Calculated properties

When Ba10SrLa (I4/mmm, No. 139) is calculated with MACE-MPA-0 (machine-learned potential), the E_form is 0.1 eV/atom.